Simulation summary

Compound & Symmetry & System & Theory & Share of κ$_{lat}$ due to interband phonon tunnelling at room temperature (r2SCAN, Boltzmann equation, mass substitution on one element) [%] & Four-phonon contribution to the total scattering rate of heat-carrying phonons at room temperature with one element's mass modified (BTE, r2SCAN) [%] & Mean free path above which phonons carry half of the heat at room temperature (Boltzmann transport equation, r²SCAN, altered mass for one element) [nm] & r2SCAN phonon thermal conductivity in the a direction at room temperature from Boltzmann transport theory with one element's mass artificially altered [W/(m K)] & b-direction κ$_{ph}$ at room temperature from the Peierls–Boltzmann equation at the r²SCAN level, with one element assigned a different atomic mass [W/(m K)] & c-axis lattice thermal conductivity at room temperature from the Boltzmann transport equation in r2SCAN with the atomic mass of one element altered [W/(m K)] \\
\hline
rhombohedral BeSiO$_3$ & #167 & temperature: 300, mass of: Be, mass: 4.0 & Boltzmann equation in r²SCAN, with Be's mass set to 4 & 8.15 & 12.4 & 36.7 & 13.38 & 13.38 & 17.24 \\